Simulation summary

Calculations on NbTaIrO7 (space group Pna21, No. 33) with r²SCAN+rVV10 yield a maximum on-site magnetic moment of 0.31 μ_B, a magnetization of 0.00 T and an E(lowest non-FM order) − E(FM) of -28 meV per magnetic atom.
Calculations on Ge2MoS7 (space group P2, No. 3) with r²SCAN+rVV10 yield a calculated min. direct gap of 1.77 eV.